| Formula | Case | Functional | Remark | Adatom adsorption energy vs. free atom, sign chosen so that positive means bound [eV] |
|---|---|---|---|---|
| a single Mo adatom on Si(100)-(2×1), with one Cl on each dimer atom | including any reaction with the surface | r²SCAN+rVV10 | this method missed its lab check; an atom lies within the surface; it reacts with the surface, and a lower structure may well be missing | 3.02 |
| single Mo adatom on α-cristobalite SiO2(101) with 4.9 Cl per nm² | unreacted with the surface | DFT-PBEsol | the same calculation in r2SCAN+rVV10 missed its lab check; rests on an intact structure that is metastable against reacting with the surface | 0.11 |
| single Ag atom on pristine α-Al2O3(0001) | unreacted with the surface | HSE06+D3(BJ)//r²SCAN+rVV10 | the same calculation in r2SCAN+rVV10 missed its lab check | 0.74 |
| single Rh atom adsorbed on TiN(111) with a complete O overlayer at the bulk-continuation N sites | unreacted with the surface | r²SCAN+rVV10 | this method missed its lab check; an idealized termination | 2.33 |
| Mo/1T-SnS2 monolayer (single adatom) | unreacted with the surface | r²SCAN+rVV10 | this method missed its lab check | 3.77 |
| In monomer on Mo(110) | unreacted with the surface | RPBE | the same calculation in r2SCAN+rVV10 missed its lab check | 2.57 |
| single Al adatom supported on a MoS2 monolayer sheet | unreacted with the surface | rev-vdW-DF2 | the same calculation in r2SCAN+rVV10 missed its lab check | 1.52 |
| a single Ti adatom on Cu(111) | unreacted with the surface | r²SCAN+rVV10 | this method missed its lab check | 3.40 |
| a single Ir adatom on hydroxylated monoclinic HfO2(-111), with 2.3 terminal OH and 2.3 bridging OH per nm² | including any reaction with the surface | rev-vdW-DF2 | the same calculation in r2SCAN+rVV10 missed its lab check; it reacts with the surface, and a lower structure may well be missing | 3.71 |
| single W adatom supported on a WSe2 monolayer sheet | unreacted with the surface | HSE06+D3(BJ)//r²SCAN+rVV10 | the same calculation in r2SCAN+rVV10 missed its lab check; rests on an intact structure that is metastable against reacting with the surface | 1.39 |
| a single Ti adatom on bare NiSi(010), in the setting Pnma, whose b is the shortest axis | including any reaction with the surface | r²SCAN+rVV10 | this method missed its lab check; may include a change of the surface itself; it reacts with the surface, and a lower structure may well be missing; the thin slab distorts; the surface is metastable, as it has a lower form | 5.52 |
| Mo/TaC(100) (single adatom, bare surface) | unreacted with the surface | DFT-PBEsol | the same calculation in r2SCAN+rVV10 missed its lab check | 3.99 |
| single Ir adatom on Ru(0001), with a quarter layer of O in hcp hollows (2×2) | including any reaction with the surface | RPBE | the same calculation in r2SCAN+rVV10 missed its lab check; it reacts with the surface, and a lower structure may well be missing | 4.19 |
| single Ru adatom on monolayer h-BN | unreacted with the surface | HSE06+D3(BJ)//r²SCAN+rVV10 | the same calculation in r2SCAN+rVV10 missed its lab check | 0.77 |
| Pt monomer on W(110) | unreacted with the surface | DFT-PBEsol | the same calculation in r2SCAN+rVV10 missed its lab check; the program warned about an electronic state | 7.09 |
| one Ti atom adsorbed on the Ta-terminated side of a clean θ-TaN(0001) slab | unreacted with the surface | RPBE | the same calculation in r2SCAN+rVV10 missed its lab check | 4.86 |